First-principles data

Task: estimate the HSE06 on r2SCAN geometries result for the intrinsic stacking fault on (111) in ZnSe (space group F-43m) (under 2% compressive biaxial strain in the plane, repeated every 46 Å) (remark: not checked against measurements).
Answer: calculated band gap of the perfect crystal 2.447 eV

Q: What does DFT-r2SCAN give for the APB on (110) in cubic InAs (indium monoarsenide) (space group F-43m) (sheared in-plane away from the ideal structure, repeat length 30 Å) (remark: not checked against measurements)?
A: The calculated band gap of the perfect crystal is 0.087 eV.

Q: What does TASK on r2SCAN geometries give for the APB on (110) in cubic AlSb (aluminium antimonide) (space group F-43m) (sheared in-plane away from the ideal structure, repeat length 30 Å) (remark: not checked against measurements)?
A: The calculated band gap of the perfect crystal is 2.155 eV.

Q: What does HSE06 on r2SCAN geometries give for the extrinsic stacking fault (ESF) on (111) in cubic ZnTe (zinc telluride) (space group F-43m) (with a periodicity of 57 Å)?
A: The calculated band gap of the perfect crystal is 2.238 eV.

Task: estimate the DFT-r2SCAN result for the intrinsic-type stacking fault on the (111) plane of cubic SiC (carborundum) (space group F-43m) (ε∥ = −2% (biaxial, in-plane, tension positive), repeat distance 51 Å) (remark: not checked against measurements).
Answer: calculated band gap of the perfect crystal 1.594 eV

Task: estimate the HSE06 on r2SCAN geometries result for the coherent twin boundary on (111) in InP (space group F-43m) (a rotation twin, under 2% tensile biaxial strain in the plane, repeated every 34 Å) (remark: not checked against measurements).
Answer: calculated band gap of the perfect crystal 1.043 eV

Task: estimate the HSE06 on r2SCAN geometries result for the IDB* inversion domain boundary on (10-10) in hexagonal CdS (cadmium monosulfide) (space group P63mc) (with a periodicity of 29 Å) (remark: not checked against measurements).
Answer: calculated band gap of the perfect crystal 2.193 eV

Task: estimate the HSE06 on r2SCAN geometries result for the twin lamella three spacings thick on (111) in BP (space group F-43m) (both faces together, repeated every 55 Å) (remark: not checked against measurements).
Answer: calculated band gap of the perfect crystal 1.959 eV

Q: What does HSE06 on r2SCAN geometries give for the intrinsic stacking fault on (111) in GaSb (space group F-43m) (under 2% tensile biaxial strain in the plane, repeated every 49 Å) (remark: not checked against measurements; the cell has little or no gap)?
A: The calculated band gap of the perfect crystal is 0.399 eV.

Q: What does HSE06 on r2SCAN geometries give for the coherent (111) twin boundary in cubic C (carbon) (space group Fd-3m) (3% out-of-plane tensile strain, with work against the resulting constant stress counted in the energy, periodic array with 36 Å spacing) (remark: not checked against measurements)?
A: The calculated band gap of the perfect crystal is 5.176 eV.

Q: What does HSE06 on r2SCAN geometries give for the I3 (T2) stacking fault on (0001) in Si (space group P63/mmc) (repeated every 51 Å)?
A: The calculated band gap of the perfect crystal is 0.970 eV.

Q: What does DFT-r2SCAN give for the I2 stacking fault on (0001) in ZnS (space group P63mc) (repeated every 50 Å) (remark: not checked against measurements)?
A: The calculated band gap of the perfect crystal is 2.784 eV.

Q: What does DFT-r2SCAN give for the extrinsic stacking fault on (0001) in GaAs (space group P63mc) (repeated every 56 Å) (remark: not checked against measurements)?
A: The calculated band gap of the perfect crystal is 0.964 eV.

Q: What does HSE06 on r2SCAN geometries give for the intrinsic stacking fault on (111) in GaN (space group F-43m) (repeated every 44 Å)?
A: The calculated band gap of the perfect crystal is 3.017 eV.

Q: What does HSE06 on r2SCAN geometries give for the intrinsic-type stacking fault on the (111) plane of cubic InSb (indium monoantimonide) (space group F-43m) (with a periodicity of 53 Å) (remark: the cell has little or no gap)?
A: The calculated band gap of the perfect crystal is 0.251 eV.

Task: estimate the TASK on r2SCAN geometries result for the extrinsic stacking fault (ESF) on (111) in cubic BeSe (beryllium selenide) (space group F-43m) (with a periodicity of 48 Å) (remark: not checked against measurements).
Answer: calculated band gap of the perfect crystal 3.982 eV

Task: estimate the HSE06 on r2SCAN geometries result for the coherent (111) twin boundary in cubic BN (boron nitride) (space group F-43m) (rotational twin, εxx = εyy = +2% (x, y in the twin plane), one twin every 36 Å) (remark: not checked against measurements).
Answer: calculated band gap of the perfect crystal 5.694 eV

Task: estimate the TASK on r2SCAN geometries result for the I2 stacking fault on (0001) in hexagonal ZnO (zinc monoxide) (space group P63mc) (with a periodicity of 47 Å) (remark: not checked against measurements).
Answer: calculated band gap of the perfect crystal 2.234 eV